DFT results

| Crystal | Symmetry | System | Method | Calculated band gap E_g [eV] |
|---|---|---|---|---|
| Sn2TiY3N2 | P3m1 | - | HSE06 | 0.00 |
| B7N5P2 | I-4m2 | - | HSE06 | 1.60 |
| GaZr | Cmcm | using the ZrSi cell parameters | HISS | 0.00 |
| Ti2P2O9 | P21/c | -0.8% uniaxial strain along [010] | HSE06 | 4.83 |